First-principles data

At the revTPSS level, sulvanite-type Cu3TaS4 shows an energy of formation of -0.52 eV/atom. According to DFT (PBEsol), SnPbSSe (Pmmn) has an energy of formation of -0.48 eV/atom. At the DFT (PBEsol) level, Mo2WGa3O12 (molybdenum tungsten gallium oxide) (C2/m) shows an energy of formation of -2.03 eV/atom. According to rVV10, InSnCrH6 (indium tin chromium hydride) (P-6m2) has an energy of formation of 0.27 eV/atom. According to SevenNet-l3i5 (machine-learned potential), Ni2AgCu3Al2 intermetallic (R3m) has an energy of formation of -0.22 eV/atom. At the r2SCAN meta-GGA level, Li2Sn3PbTe6 (C2/m) shows an energy of formation of -0.49 eV/atom. According to SOGGA11, V2FeCo3 intermetallic (C2) has an energy of formation of -0.08 eV/atom. According to HSE06 hybrid DFT, V9Mo4 intermetallic (R-3m) (remark: doubtful: it includes the strain energy of another functional's geometry) has an energy of formation of 0.01 eV/atom. According to RPA@r2SCAN, Li6PO5I (F-43m) has an energy of formation of -2.30 eV/atom. At the rVV10 level, CoPt2In3 intermetallic (P-3m1) shows an energy of formation of -0.14 eV/atom. According to OFR2, HfPd2NiGe2 (hafnium palladium nickel germanide) (P-4m2) (remark: doubtful: it includes the strain energy of another functional's geometry) has an energy of formation of -0.33 eV/atom. At the r2SCAN meta-GGA level, VMoNi14 intermetallic (Imm2) shows an energy of formation of 0.01 eV/atom. At the r2SCAN meta-GGA level, InGaTe2 (indium gallium telluride) (I4/mcm) (remark: doubtful: it includes the strain energy of another functional's geometry) shows an energy of formation of -0.35 eV/atom. At the HSE06 hybrid DFT level, GeHfS2Te2 (P-3m1) (remark: doubtful: it includes the strain energy of another functional's geometry) shows an energy of formation of -0.49 eV/atom. According to SevenNet-0 (machine-learned potential), SnGe4S3Te2 (I4mm) has an energy of formation of -0.17 eV/atom. At the TM level, Co3Pt4Cu5 (P3m1) (remark: doubtful: it includes the strain energy of another functional's geometry) shows an energy of formation of 0.05 eV/atom.